Simulation summary

According to transition-state theory on ωB97M-V//r2SCAN+rVV10, the reaction [C2H2N3]* + HfCp(NMe2)3 → NMe2* + [C2H2N3]Hf(C5H5)(NMe2)2 (HfCp(NMe2)3 = (cyclopentadienyl)tris(dimethylamido)hafnium) at a full inhibitor layer of 1,2,4-triazole (bound by triazole + NH2* → C2H2N3* + NH3; 3.4 per nm²), less one molecule per cell, on amorphous Si3N4 film surface with NH2 and NH site densities of 4.3 and 4.3 nm⁻², respectively (1.16 nm² supercell, gas pressure 10 Pa) (remark: not checked against measurements; a lower path may exist; its edge-sharing tetrahedra may be unusually reactive; one patch of a glass that a learned potential made; the slab has a lower form; with estimated vibrations) has a log10 of the net rate per site in s⁻¹ at 150 °C, ignoring competing reactions of -16.5, a log10 of the net rate per site in s⁻¹ at 250 °C, ignoring competing reactions of -14.4 and a log10 of the net rate per site in s⁻¹ at 350 °C, ignoring competing reactions of -13.0.